Simulation summary

According to LAK on r2SCAN geometries, an O atom (bonded to 4 Zn; 2.61 Å from the defect) at an O vacancy with one H 2.3 Å away (charge +1; as H on metal; the missing O was bonded to 1 In, 1 Ga and 2 Zn; the metals nearest to the vacant site are Ga at 2.0 Å, Zn at 2.2 Å, Zn at 2.4 Å, In at 3.0 Å and Ga at 3.1 Å) in InGaZnO<sub>4</sub> in the amorphous state (remark: such values missed their lab check; a learned potential made the glass; the sign means little, as η is near 1) has a ¹⁷O QCC (C_Q) of 1.48 MHz.
At the r2SCAN on HSE06 geometries level, the point defect S<sub>C</sub> in cubic diamond (carbon) (charge +1, spin 1/2, about C3v symmetry, nucleus: C with 3 C at 1.52 to 1.53 Å and 1 S at 1.82 Å, 1.82 Å from the atom with the most spin) shows a Voronoi spin population of the atom of 0.142 electrons.
At the r2SCAN+rVV10 level, an F atom (bonded to C; one of 6 alike) of intact adsorbed hexafluoroacetylacetone (enol) on hydroxylated wurtzite ZnO(0001) surface with 5.6 OH per nm² in bridge sites (adsorbate coverage of 0.92 per nm²) (remark: the slab has an unscreened polarization field; a bond of the surface opens) shows a bond distance R(F–C) of 1.35 Å and a height above the topmost non-hydrogen atom of the adsorbate-free surface of 1.7 Å.
At the CCSD(T)//ωB97X-D3(BJ) level, the gas-phase electron-impact dissociative ionization IrF(CO)<sub>3</sub> + e⁻ → F⁺ + Ir(CO)<sub>3</sub> + 2e⁻ (remark: not checked against measurements) shows a 0 K thermochemical limit for the reaction of 22.05 eV.
According to r2SCAN meta-GGA, interstitial Sn in MgO (Fm-3m) (in the lowest form on its migration path) (remark: not checked against measurements) has a minimum principal component of the elastic dipole tensor, charge state +4, Fermi level at the valence band maximum (positive for expansion) of 38.1 eV, a P<sub>2</sub> (principal elastic dipole components ordered P<sub>1</sub> ≤ P<sub>2</sub> ≤ P<sub>3</sub>, positive = expansive), q = +4, E<sub>F</sub> = E<sub>VBM</sub> of 38.2 eV and a most positive principal value of the elastic dipole tensor for charge state +4, Fermi level pinned at the VBM (positive for an expansive defect) of 40.5 eV.
According to binary-encounter-Bethe (BEB) theory on G0W0 levels//ωB97X-D3(BJ), gaseous Cu(MeCp)2 (name: bis(methylcyclopentadienyl)copper) (remark: not checked against measurements) has an electron-impact total ionization cross section (TICS) at 50 eV of 31.4 Å², an electron-impact total ionization cross section (TICS) at 70 eV of 33.5 Å², an electron-impact total ionization cross section (TICS) at 100 eV of 33.0 Å², an electron-impact total ionization cross section (TICS) at 200 eV of 27.0 Å², an electron-impact total ionization cross section (TICS) at 500 eV of 16.5 Å² and an electron-impact total ionization cross section (TICS) at 1000 eV of 10.2 Å².
According to RPBE on r2SCAN+rVV10 geometries, a polar orthorhombic Hf<sub>0.5</sub>Zr<sub>0.5</sub>O<sub>2</sub>(111) thin film (space group Pca2_1) with rhodium (111) top and bottom electrodes shorted together (6 cation planes thick, ordered alloy, fcc Rh strained to fit the film, abrupt single-domain model, polarization counted from cubic fluorite, with 1/2 O removed and 1/2 F added for each outermost cation at its top interface, polarized away from the top interface) (remark: not checked against measurements) has a normal component of the electric field within the film (negative if directed against the polarisation) of 2.6 MV/cm.
At the r2SCAN meta-GGA level, a freestanding 0.79-nm-diameter nanowire oriented along the [110] direction of Al<sub>3</sub>Zr (zirconium trialuminide) (I4/mmm, tetragonal) (D0₂₃ structure, 16 atoms per repeat unit, composition Al<sub>12</sub>Zr<sub>4</sub>, 300 K, current along the wire axis) (remark: not checked against measurements; magnetic here, unlike the bulk, perhaps spuriously; another spin state competes) shows a ballistic conductance at -0.2 eV relative to the Fermi level of 3.71 G₀, a ballistic conductance at -0.1 eV relative to the Fermi level of 2.72 G₀, a ballistic conductance at +0.1 eV relative to the Fermi level of 3.58 G₀ and a ballistic conductance at +0.2 eV relative to the Fermi level of 4.01 G₀.
According to r2SCAN+rVV10, the etch step NF3(g) → 3 F (each on 3 Nb) + N (on 3 Nb) (NF3 breaking its N-F bond) on clean Nb(110) surface (simulation cell with a 1.23 nm² cross-section parallel to the surface) has a zero-point energy correction to the pre-reaction adsorption energy of -0.01 eV and a ZPE correction to the reaction energy (separated reactants → product) of -0.02 eV.
According to GGA-PBEsol, randomly placed Ni atoms on Si sites in Ni3Si (Pm-3m) (5.8 per 100 lattice sites, or 23% of the Si sites, begun with parallel moments) has a magnetic moment magnitude averaged over atoms of 0.15 μ_B and a largest absolute magnetic moment on any atom of 0.56 μ_B.
According to HISS, the N<sub>O</sub>–H<sub>i</sub> pair in bixbyite indium sesquioxide (Ia-3, cubic) (total spin moment of 1 μB in the +3 charge state and 0 μB in the +2 charge state, with a metastable structure in the +3 charge state) (remark: it has rearranged away from the named sites; one charge is never the lowest (negative U); the pair isn't bound at some charges) has a ΔQ in the one-dimensional configuration coordinate diagram (+3/+2) of 4.54 amu^½ Å and a maximum ionic displacement between the +3 and +2 charge states of 0.73 Å.
At the r2SCAN+rVV10 level, a Zn adatom on Re(0001) (remark: this method missed its lab check on barriers) shows an E<sub>a</sub> for hopping along the fast-diffusion direction of 0.143 eV.
At the HSE06 hybrid DFT level, the Si<sub>Y</sub>–V<sub>O</sub> pair in cubic yttrium(III) oxide (Ia-3, cubic) (charge 0, spin 1/2, on the Y site with 6 O at a mean 2.28 Å, about C1 symmetry, nucleus: Y with 5 O at 2.14 to 2.36 Å, 3.83 Å from the atom with the most spin) (remark: this charge is never the stable one) shows a Voronoi spin population of the atom of 0.045 electrons, a s-projected spin magnetization within the atom's PAW sphere of 0.002 electrons, a N<sub>p</sub>↑ − N<sub>p</sub>↓ in the atom's PAW sphere of 0.009 electrons, a d-orbital spin population in the atom's PAW sphere of 0.010 electrons and an atomic f spin population ρ<sub>f</sub> (PAW sphere) of 0.001 electrons.
According to HSE06-D3(BJ)//r2SCAN+rVV10, the etch step (*Ge)GeH2(OH) + HF(g) → *GeH + GeH2F(OH)(g) (HF breaking the last Ge-Ge back bond) on Ge(111), with one H on each top Ge atom (1.25 nm² cell) (remark: r2SCAN+rVV10 missed its lab check on barriers) has a reaction barrier measured from the adsorbed initial state of 2.15 eV, an E<sub>TS</sub> (relative to separated reactants) of 1.64 eV and a reverse activation barrier with respect to the adsorbed final state of 1.77 eV.
At the BEEF-vdW on rev-vdW-DF2 geometries level, an ordered monolayer of the phosphonic acid C18H39O3P (R-PO(OH)2 → RPO3H* + H*, R = octadecyl, H* on a surface anion) on unmodified RuO<sub>2</sub> (110) surface (remark: not checked against measurements; r2SCAN+rVV10's magnetism here may be an artefact; a small difference, which magnifies errors; at one density or more, not every molecule is bonded to the surface; at one density or more, protons moved, so the layer isn't quite the equation's product; at one density or more, without spin, though the layer may be magnetic; at one density or more, a proton has passed between the heads, so the equation gives their average form) shows a differential reaction energy per molecule from 3.40 to 5.10 molecules/nm² (negative = favorable) of -2.1 eV.
At the HSE06 on r2SCAN+rVV10 geometries level, polar Pca2₁ ZrO<sub>2</sub> with cation-site Nb and anion-site N fractions of 6.25% and 3.12% respectively (stress-free, one SQS (Zr<sub>30</sub>Nb<sub>2</sub>O<sub>62</sub>N<sub>2</sub>), homogeneous switching, polar layers become spacers and spacers become polar) (remark: not checked against measurements; the band's highest image may be no saddle; may be too low, as this method's own top may lie elsewhere; another path to the same state is lower) shows an energy barrier to polarisation reversal, ΔE<sub>b</sub> of 34.9 meV per formula unit.
At the GGA-PBEsol level, the polar Pca2₁ phase of ZrO<sub>2</sub> with 6.25 cat.% Sr and compensating vacancies on 3.12% of O sites (film orientation (001), biaxial strain -2%, one Zr<sub>30</sub>Sr<sub>2</sub>O<sub>62</sub> SQS, switching path: uniform, via Pbcm, oxygen through the cation planes) (remark: the same calculation in r2SCAN+rVV10 missed its lab check; real films switch at far lower fields) shows a homogeneous-switching coercive field from the path's steepest slope, forward of 17.2 MV/cm and an intrinsic E<sub>c</sub> from the steepest slope of the path (backward) of 17.4 MV/cm.
At the r2SCAN with half a core hole level, an O atom (neighbours Ga at 1.89 Å (which has 4 O), Zn at 1.95 Å (4 O), Zn at 2.12 Å (5 O), Zn at 2.17 Å (4 O)) in amorphous InGaZnO_x (In/Ga/Zn molar ratio 1/1/4) (non-defective cell, melt-quench realization 5, spectrum broadened by 1 eV, photon energies calibrated using the experimental ZnO peak) (remark: not checked against measurements; a learned potential made the glass) shows a σ<sub>peak</sub> of the O K-edge absorption (single peak) of 1.45 Mb.
At the LAK on r2SCAN geometries level, an O atom (bonded to 2 In and 1 Ga; 2.49 Å from the defect) at an O vacancy with one H 3.0 Å away (charge +1; as H on metal; the missing O was bonded to 2 In and 2 Ga; the metals nearest to the vacant site are In at 2.2 Å, Ga at 2.4 Å, Ga at 2.4 Å, In at 2.8 Å and Ga at 3.4 Å) in amorphous indium-gallium oxide (1:1 In:Ga) (remark: such values missed their lab check; a learned potential made the glass) shows a ¹⁷O QCC (C_Q) of 4.96 MHz.
At the GGA-PBEsol level, the band of the symmetric Si-N stretch of NH bonded to two Si (mixed with the symmetric Si-C stretch of CH3 bonded to Si; rock of CH3 bonded to Si; one mode per cell) at the reacting site after the step N-H* + SiMe2(NMe2)2 → N-SiMe2(NMe2)* + HNMe2 on (0001)-oriented β-Si<sub>3</sub>N<sub>4</sub> with 6.0 NH<sub>2</sub> and 6.0 NH surface species per nm² (cell covering 1.5 square nanometres) (remark: the product may have lower forms) shows an average bond length for the stretching mode of 1.727 Å.
According to RPBE//r2SCAN+rVV10, the reaction GaCl3(g) → GaCl2* + Cl* (dissociative adsorption; GaCl2 goes to the As atom and Cl to the Ga atom) at two bonded surface atoms (bare Ga and bare As) on bare A face of GaAs(111) reconstructed with 2×2 periodicity (cell cross-section 1.66 nm² parallel to the surface) (remark: not checked against measurements; other bonds change too) has a reaction energy relative to the separated reactants of -1.19 eV.
At the r2SCAN meta-GGA level, the point defect Ta<sub>Ru</sub> in Ru (elemental ruthenium) (P6<sub>3</sub>/mmc, hexagonal) (periodic simulation cell of 96 sites) shows a Ta site moment, m(Ta) of 0.00 μ_B.
According to r2SCAN meta-GGA, diffusion of interstitial phosphorus in TaC (tantalum(IV) carbide) (Fm-3m, cubic) (stable site: P on an C site with the C kicked out, topmost saddle of the 3D hopping network, P next to 2 C) has a QTAIM atomic charge q(P) of 0.30 e and a P Bader volume of 10.2 Å³.
At the rev-vdW-DF2 level, the reaction Ir(EtCp)(cod)* → Ir(cod)* + (EtCp)* on Ir(100) (cod: 1,5-cyclooctadiene) (remark: DFT didn't follow the whole path) shows a d<sub>TS</sub>(Ir-C), breaking bond of 2.30 Å, a ν‡ (magnitude of the imaginary frequency, fixed slab) of 33 cm⁻¹, a q<sub>Bader</sub>(ads) at the TS of 0.17 e and a zero-point energy contribution to the forward activation barrier of -0.04 eV.
At the r2SCAN meta-GGA level, a Zn atom (with a share of the trapped electrons; neighbours O at 1.96, 2.06 and 2.20 Å; nearest metal Zn at 2.42 Å; 2.44 Å from the defect) at interstitial H (charge -1; as a hydroxyl; nearest metals Zn at 2.3 Å, Zn at 2.3 Å, Zn at 2.4 Å, Zn at 2.6 Å and Zn at 2.9 Å) in amorphous gallium-zinc oxide (1:5 Ga:Zn) (remark: not checked against measurements; a learned potential made the glass; it may ionize in a larger cell; metals trap two of the electrons, and in HSE06 such forms are almost never as stable as charge +1; includes a lasting rearrangement of the glass; without the cell's charged background, about 0.2 eV higher per unit of positive charge; with the core hole its sign may differ) shows an initial-state chemical shift of the Zn 1s binding energy from its mean in the defect-free film of 0.35 eV and a Zn 1s binding energy shift in the initial-state approximation, relative to the same atom without the defect of 0.67 eV.
According to r2SCAN meta-GGA, antipolar orthorhombic (Pbca) ZrO2 with La on 12.5% of the cation sites and compensating vacancies on 3.12% of the O sites (clamped to the polar phase's (001) plane at -2% biaxial strain, in its own lowest orientation, one quasi-random Zr28La4O62 cell) (remark: not checked against measurements) has a calculated bandgap (counting any defect levels) of 4.02 eV.
At the CCSD(T)//ωB97X-D3(BJ) level, the gas-phase dissociation PMe2(NEtMe) → PMe2 + NEtMe (remark: not checked against measurements) shows a 0 K bond dissociation energy of 2.99 eV.
At the LC-ωPBE level, a C dangling bond (backed by three Si, a C adatom over a second-layer C) near the interface of SiO2 on the polar faces of 4H-SiC (0.5 Å into the amorphous SiO2 from interface 1, the Si face, (0001), of 4H-SiC against SiO2, total charge 0, reaction: C• + HF → C-F + H) (remark: one path at one site in one model; the released atom ends up bonded, not free; an end point may not be fully relaxed; the path dips below its start; not checked against measurements) shows an energy change from the isolated neutral dangling bond and gaseous HF to the initial state of -0.12 eV.
According to PBEsol at r2SCAN's lattice, the B<sub>Si</sub>–O<sub>i</sub> pair in 4H-carborundum (P6<sub>3</sub>mc, hexagonal) (4H polytype, charge -1, Cs symmetry, local vibrational mode: the 3rd highest of 5) (remark: may lie within the host's longitudinal optical band) has an ω<sub>harm</sub> of 968 cm⁻¹.
According to r2SCAN meta-GGA, an O atom (bonded to 2 In and 1 Ga; to 3 In and 1 Ga without the defect; 3.06 Å from the defect) at an O vacancy (charge 0; the missing O was bonded to 1 In and 2 Ga; nearest metals In at 1.4 Å, Ga at 1.8 Å, Ga at 2.3 Å, In at 3.5 Å and In at 3.5 Å) in amorphous In-Ga-Zn oxide (In:Ga:Zn = 3:1:1) (remark: not checked against measurements; a learned potential made the glass; it may ionize in a larger cell; with the core hole its sign may differ) has an initial-state chemical shift of the O 1s binding energy from its mean in the defect-free film of -0.24 eV and an O 1s binding energy shift in the initial-state approximation, relative to the same atom without the defect of 0.02 eV.
According to ωB97M-V/SMD//B3LYP-D4 with no outer waters, the aqueous conversion of [Co(C2H8N2)3]²⁺ (octahedral, quartet, ligand bound by 6 amine N) to [Co(C2H8N2)3(H2O)]²⁺ (octahedral, quartet, ligand bound by 5 amine N) (balanced by liquid water; ligand, in any protonation state: ethylenediamine) (remark: not checked against measurements) has a Gibbs energy change under standard-state conditions at 25 °C of 32.0 kJ/mol.
At the PBEsol on rescaled r2SCAN geometries level, cleavage through a sheet of N on Si sites in the (111) plane of CoSi2 (Fm-3m) (fluorite-type structure, 2.05 N per nm² or 1 per 4 primitive cells of the plane, neutral cell, cut between atomic planes 1.53 Å apart, with Si outermost on both sides) (remark: not checked against measurements; may be of another magnetic state) shows a rigid ΔW<sub>sep</sub> per N atom (doped minus pure crystal) of 0.22 eV, a critical stress σ<sub>c</sub> for rigid cleavage, estimated at the r²SCAN peak-stress opening of 30.8 GPa and a peak traction change Δσ<sub>max</sub>/σ<sub>max</sub>,0 relative to the pure crystal (estimated at the r²SCAN peak opening) of 5.6 %.